- aqueous ligand substitution [Zr(OH)4(H2O)2] + HNO2 → [Zr(NO2)(OH)3(H2O)2] + H2O, ligand, in any protonation state: nitrite: r2SCAN-D4/SMD//B3LYP-D4 with 12 explicit outer waters (remark: not checked against measurements, and ωB97M-V/SMD's mean absolute error on binding constants is 1.8 log units) base-10 logarithm of the equilibrium constant at 25 °C 3.3
- c-Si, (Al_Si–V_Si) defect complex, net spin 1 μB at charge 0 and 2 μB at charge -1: HISS (remark: the spin is unsure; such barriers missed their lab check, and real ones can be far lower) ΔE_b for electron capture, q = 0 (classical, from potential energy curves along the configuration coordinate) 1.48 eV, non-radiative electron-capture barrier by Marcus theory, starting from charge state 0 0.43 eV, Marcus barrier for hole capture in charge state -1 0.27 eV
- polar o-phase (Pca21) ZrO2 (111) film with 4 layers of metal ions and vacuum on both sides, polar axis c, with 1 × (F⁻ added on the positive face and O replaced by F on the negative face) per 46 Å² cell: r2SCAN+rVV10 (remark: not checked against measurements; the k-mesh can miss a band edge) electron affinity from the bulk CBM at the positive polar surface 3.16 eV, E_vac − E_CBM(bulk) at the negative polar face 2.86 eV
- β-N4Si3, P_i, in the lowest form on its migration path: DFT (PBEsol) (remark: a rival form or path lies close; not checked against measurements) lowest principal value of the defect elastic dipole, q = +1, Fermi energy at the valence-band maximum (expansion positive) 2.1 eV, intermediate principal value of the elastic dipole tensor (positive = expansive) for charge state +1, Fermi level at the VBM 3.9 eV, P_1 in the +1 charge state for E_F = E_v (elastic dipole principal values ordered P_1 ≥ P_2 ≥ P_3, positive for dilatation of the crystal) 13.1 eV
- low-density non-crystalline InGaZnO4 (mass density 4.75 g/cm³), O atom (bonded to 2 In and 2 Zn at 2.00 to 2.24 Å), defect-free, quenched sample 2: LAK on r2SCAN geometries (remark: such values missed their lab check; a learned potential made the glass; the sign means little, as η is near 1) ¹⁷O C_Q 3.19 MHz
- HfO2/SiO2 (IL)/Si(001), Si atom (bonded to 1 H at 1.49 Å and 3 Si at 2.37 to 2.43 Å; 0.5 Å into the Si from the Si/SiO2 interface at the channel's upper face) in a stack: PBEsol ΔSCF on HSE06 geometries (remark: atoms' shifts narrowly missed their lab check; one small model of the interface; the frozen core made Si's shifts 12% too large in test molecules) ΔE_B(Si 2p) referenced to the average line position inside the silicon 0.20 eV, initial-state contribution to the Si 2p core-level shift relative to the mean line inside the Si -0.01 eV, final-state screening component of the Si 2p XPS shift from the mean line in the bulk-like region of the Si 0.21 eV
- bond scission of adsorbed AlHCl2 that gives AlCl2* and H* on molybdenum (110): optB88-vdW//rev-vdW-DF2 (remark: this method puts whole depositions too far uphill) ΔE_r (each adsorbed species calculated separately) -0.21 eV
- gaseous NbF2Cl⁻, quartet, anion of: chlorodifluoroniobium: B2GP-PLYP-D3(BJ)//ωB97X-D3(BJ) (remark: a ground state's spin is unsure) doublet-state electronic energy with respect to the quartet state 0.07 eV
- hydroxylated α-Al2O3(0001) with a bridging OH density of 15.3 nm⁻², band of the bend of CH bonded to two C and Hf (mixed with the C-C stretch of CH bonded to two C and Hf; the 4th highest in wavenumber of 8 such; 3 modes per cell) at the reacting site after the step O-H* + Hf(MeCp)2Me(OMe) → O-Hf(MeCp)2(OMe)* + CH4, 1.4 nm² cell: DFT (PBEsol) (remark: such values missed their lab check in r2SCAN+rVV10; the product may have lower forms) intensity-weighted harmonic frequency ΣI_iω_i/ΣI_i 1037 cm⁻¹
- gas-phase ion-pair dissociation e⁻ + TaO2Br → TaO2⁺ + Br⁻ + e⁻: r2SCAN-D4//ωB97X-D3(BJ) (remark: not checked against measurements) thermodynamic threshold (T = 0 K) 9.38 eV
- N at the coincidence-type interphase boundary between (111)-oriented Cu and (0001)-oriented, Ta-terminated trigonal Ta2N, substituting on the most open Cu site, one solute atom per 0.72 nm², matched at 13:9 surface cells, rotated by 13.9°, Ta2N strained by -1.2% and -1.2%: r2SCAN meta-GGA (remark: not checked against measurements; an idealized interface, with no sites tried inside the Ta2N; the solute relaxes over 1 Å off that site) solute segregation energy, referenced to an interstitial site in bulk Cu (negative values favour segregation) -2.23 eV
- the reaction NHN* → NH* + N* on Rh(211): rev-vdW-DF2 N···N distance in the TS, breaking bond 1.88 Å, ν‡ (magnitude of the imaginary frequency, fixed slab) 414 cm⁻¹, total net Bader charge of the adsorbed species in the TS geometry -0.93 e, E_ZPE(TS) − E_ZPE(IS) -0.06 eV
- CoSi in P213, Zn on Si's site: RPBE + defect scattering theory (remark: not checked against measurements; only the initial slope, as a whole at.% may add far less; may not be converged with the cell's size) Δρ_0/c in the dilute limit 171 μΩ cm per at.%
- nitrogen substituting for oxygen in amorphous indium gallium zinc oxide (In:Ga:Zn = 2:1:3), at an O site originally bonded to Zn at 1.89 Å, In at 2.05 Å, In at 2.12 Å: r2SCAN meta-GGA (remark: a learned potential made the glass; not checked against measurements, and a related check on crystals missed; a single hole may be bound too weakly; one site in one model) correlation energy U 0.68 eV
- oxygen-deficient Al-doped rutile TiO2 (2 Ti-site Al and 1 O vacancy in 16 f.u.), lowest arrangement found, (100) film clamped to the lattice of RuO2, space group P1, the ideal rutile cell's axes: r2SCAN+rVV10 (remark: not checked against measurements; the rutile cell can't hold a distortion that may lower it; the cell is polar, so this may be a frozen ferroelectric's response; undoped rutile TiO2 comes out much too soft; includes local shifts around the defects) ionic polarization P_ion (nominal charges) 21.2 μC/cm²
- tetragonal (P4mm) KNbO3(001) sandwiched between short-circuited Pt(001) electrodes, 17 cation planes thick, ending in NbO2, fcc Pt strained to fit the film, abrupt single-domain model: r2SCAN+rVV10 (remark: not checked against measurements; sensitive to the k-mesh; carriers spilled into the film in r2SCAN+rVV10, so barriers and fields reflect a pinned band edge, not the interface) displacement field D in the middle of the film 29.4 μC/cm²
- clean Ru(0001) surface, reaction Ru(EtCp)(dmpd) → C14H19Ru* + H* (by C-H scission; Ru(EtCp)(dmpd) = (2,4-dimethylpentadienyl)(ethylcyclopentadienyl)ruthenium) at a full inhibitor layer of 3-hexyne (bound by hexyne → C6H9* + ½ H2; 3.2 per nm²), less one molecule per cell,, 1.57 nm² cell, gas at 10 Pa: transition-state theory on r2SCAN+rVV10 (remark: not checked against measurements; an unconfirmed saddle; assumes that the H is carried off; with estimated vibrations) log10 of the net rate per site in s⁻¹ at 150 °C, ignoring competing reactions -6.2, log10 of the net rate per site in s⁻¹ at 250 °C, ignoring competing reactions -5.3, log10 of the net rate per site in s⁻¹ at 350 °C, ignoring competing reactions -4.6
- AlN in P63mc, brittle cleavage on a (10-10) plane containing an interstitial nitrogen layer, wurtzite structure, 1.62 N per nm² or 1 per 4 primitive cells of the plane, neutral cell, cut between atomic planes 1.79 Å apart, with Al and N outermost on both sides: r2SCAN meta-GGA (remark: not checked against measurements; may depend on the slab's thickness) relaxed ΔW_sep per N atom (bulk-to-surface E_seg, negative if embrittling) -2.33 eV, relaxed (W_sep − W_sep,pure)/W_sep,pure -12.5 %, Griffith work of fracture after relaxation (both fracture surfaces together) 4.24 J/m²
- cubic GaP, Mg_Ga, charge -1, no free-carrier scattering, 1e20 defects/cm³: HSE06 (partly with r2SCAN force constants) + T-matrix and Boltzmann transport (remark: the same calculation in r2SCAN missed its lab check on dopants that give free carriers; the defect's scattering is probably a little low) defect contribution to the mean phonon scattering rate at 0.5 THz 0.011 ns⁻¹, defect contribution to the mean phonon scattering rate at 1 THz 0.19 ns⁻¹, defect contribution to the mean phonon scattering rate at 1.5 THz 1.1 ns⁻¹, defect contribution to the mean phonon scattering rate at 2 THz 4.6 ns⁻¹, defect contribution to the mean phonon scattering rate at 3 THz 28 ns⁻¹
- NiSi in Pnma, randomly distributed H interstitials, 6.2 per 100 lattice sites: DFT (PBEsol) volumetric mass density 6.01 g cm⁻³, volume dilatation referred to a perfect lattice of as many sites (uncertain by no less than 0.5 percentage points) 1.5 %
- Ge-doped m-ZrO2 (P21/c, 6.25% of cation sites) with layer-by-layer dopant filling of adjacent cation planes normal to the polar phase's c axis, stress-free, Zr30Ge2O64 cell: r2SCAN+rVV10 (remark: not checked against measurements) short lattice constant of the pseudocubic cell 5.124 Å, intermediate pseudo-cubic cell parameter 5.154 Å, pseudocubic long-axis length 5.348 Å
- the reaction SiH3I* → SiH2I* + H* on Ru/Si-terminated CsCl-type RuSi(110): harmonic transition-state theory on r2SCAN+rVV10//rev-vdW-DF2 (remark: the same calculation in rev-vdW-DF2 missed its lab check on barriers; a pose with a barely broken bond is lower; it probably has a faster way to split) log10 of the forward rate coefficient in s⁻¹ at 200 °C 9.7, log10 of the forward rate coefficient in s⁻¹ at 300 °C 10.3, log10 of the forward rate coefficient in s⁻¹ at 400 °C 10.8
- gas-phase reaction AlH2(iBu) → AlH2 + iBu: a collision-limit estimate on ωB97M(2)//PBE0-D3(BJ) (remark: not checked against measurements) log10 of the upper-bound first-order rate constant (s⁻¹) in the high-pressure limit at 200 °C -17.6, log10 of the upper-bound first-order rate constant (s⁻¹) in the high-pressure limit at 300 °C -11.2, log10 of the upper-bound first-order rate constant (s⁻¹) in the high-pressure limit at 400 °C -6.7
- the gas-phase ligand exchange ReF6 + Si2H6 → ReHF5 + SiH3SiH2F: ωB97X-D3(BJ) ΔS_r(T = 298 K, P = 1 bar) 39.0 J/(mol K), zero-point energy correction to the reaction enthalpy 5.3 kJ/mol
- isolated slab with 5 metal-atom layers built from bulk P42/nmc Hf0.5Zr0.5O2 in the (101) orientation, indexed on a 3.6 × 3.6 × 5.2 Å cell, Hf and Zr in alternate planes, with 1 × (3 O replaced by 2 N) on each face per 45 Å² cell: r2SCAN+rVV10 (remark: not checked against measurements; it may have no barrier to the lower form; only metastable; the k-mesh can miss a band edge) depth of the valence band maximum below the higher of the two surface vacuum levels 6.33 eV, E_vac − E_VBM at the surface with the lower E_vac 5.98 eV, electron affinity (EA) at the higher-vacuum-level face 2.92 eV, E_EA on the low-vacuum-level side of the slab 2.57 eV, calculated electronic band gap (counting any surface states) 3.41 eV
- quartz (O2Si) in P3221, (F_O–F_i) defect complex, charge 0, C1 symmetry, atom: the defect's F with the longer distance to its nearest Si, with 1 Si as neighbours: r2SCAN meta-GGA single-atom spring constant k_max along the stiffest direction with all other atoms clamped 33.5 eV/Å², self-force constant along the middle principal axis with the rest of the lattice frozen 4.65 eV/Å², lowest eigenvalue of the single-atom Hessian (all other atoms frozen) 3.85 eV/Å²
- vacant Si site near the interface between a pseudomorphic Si0.75Ge0.25 layer and its Si(001) substrate, 7.6 Å into the Si0.75Ge0.25 from interface 1, at a site bonded to 1 Ge + 3 Si: HISS (remark: one site in one model; the same calculation in HSE06 missed its lab check) U_eff (q = +1) 0.25 eV, U_eff (q = 0) 0.61 eV, U_eff (q = -1) 0.32 eV
- AlIr in Pm-3m, unsupported Ø 0.49 nm nanowire with [110] axial orientation, made, 6 atoms per repeat, as Al3Ir3: RPBE on rescaled r2SCAN geometries (remark: this method missed its lab check on elements' work functions; counted from a Fermi level inside its gap) Φ 4.47 eV
- hybrid organosilica glass (SiCOH) with CH2 substituted for one in four bridging oxygens (simulation cell Si32C16O48H32), reaction Si-C + HCl → Si-Cl + H-C of one molecule with one Si-C bond, mean over 3 typical bonds: r2SCAN on r2SCAN+rVV10 geometries (remark: the same calculation in r2SCAN+rVV10 missed its lab check on reaction energies; the glass is a bond-switching model) reaction energy ΔE referenced to the isolated molecule and the bare glass, negative if favorable 0.47 eV
- an isolated pair of neutral Ga and Ag atoms, lowest electronic state found, relative to the separate atoms: scalar-relativistic MP2 (remark: not checked against measurements) interaction energy at a separation of 0.7 Å 664.7 eV, interaction energy at a separation of 0.8 Å 407.3 eV, interaction energy at a separation of 0.9 Å 256.9 eV, interaction energy at a separation of 1 Å 163.7 eV, interaction energy at a separation of 1.1 Å 102.4 eV, interaction energy at a separation of 1.2 Å 63.59 eV
- cubic BAs in F-43m, Sn on As's site: HSE06 hybrid DFT (remark: may be too deep; not checked against measurements) ε(-/0) − E_v 0.32 eV, E_c − ε(-/0) 1.51 eV
- clean W(100) surface, one impact of a neutral 15 eV He atom, incident along the normal, on a line that passes 1.41 Å from W at the top and 1.74 Å from W at the top, slab at 0 K, at the moment of the greatest force on the projectile: r2SCAN meta-GGA (remark: not checked against measurements; one trajectory, not a mean) PE vs. resting slab + distant projectile 14.50 eV